First-principles data

RbLaPo2 (space group R-3m) / r2SCAN+rVV10 / electric field gradient (EFG) Vzz at rubidium nuclei: -2.17 ×10²¹ V/m² / η of the EFG at Rb: 0.00 / Rb quadrupolar coupling constant CQ (absolute value): 7.01 MHz / highest NQR transition frequency for Rb: 3.50 MHz / electric field gradient (EFG) Vzz at lanthanum nuclei: 1.30 ×10²¹ V/m² / η of the EFG at La: 0.00
BaMg(CO3)2 (space group R-3c, #167) / r2SCAN meta-GGA / electron effective mass in the ab plane: 1.2 m₀ / electron effective mass along the c axis: 0.78 m₀